Sr2FeH6 in No. 225 was studied in r²SCAN, where its average electron effective mass equals 1.30 m0.

Within r²SCAN+rVV10, RbPrS2 in No. 166 is found to have an average electron effective mass of 0.56 m0.

Within r²SCAN, Sr2NH in No. 227 is found to have an average electron effective mass of 0.98 m0.

AgVO(AsO4) in C2/c was studied in r²SCAN+U, where its average electron effective mass equals 1.70 m0.

Within r²SCAN+rVV10, Fr2Pd3Te4 in No. 69 is found to have an average electron effective mass of 0.71 m0.

LiVO2 in C2/m was studied in r²SCAN+U, where its average electron effective mass equals 3.10 m0.

ScCrO2Cl2 in No. 25 was studied in r²SCAN+U+rVV10, where its average electron effective mass equals 2.00 m0.

Within r²SCAN+U, Li3MnRhO6 in No. 5 is found to have an average electron effective mass of 6.10 m0.